Calculated properties

ωB97M-V/SMD//B3LYP-D4 gives the fifth transition state in the aqueous cleavage of the Si-N bond of Si(NH2)3-N(SiH3)2 (a cluster model of silicon nitride) by two HF (3 further explicit waters, etchant at 1 mol/L, its parts already together, associative path; at this point: Si-N breaks) a Si–N(leaving group) Wiberg bond index of 0.14, an intrinsic atomic orbital (IAO) charge on the Si center of 1.83 e and an IAO charge q(N) of the leaving atom of -1.14 e.
ωB97M-V/SMD//B3LYP-D4 gives the second intermediate (IM2) in the aqueous-phase, NH3-promoted hydrolysis of the Si-N bond of silicon nitride modeled as the cluster Si(NHSiH3)2F-NHSiH3 (3 further explicit waters, etchant at 1 mol/L, associative path; at this point: adduct) a Si–N(leaving group) Wiberg bond index of 0.41, an intrinsic atomic orbital (IAO) charge on the Si center of 1.78 e, an IAO charge q(N) of the leaving atom of -0.94 e and a Wiberg index of the Si–O bond just formed of 0.70.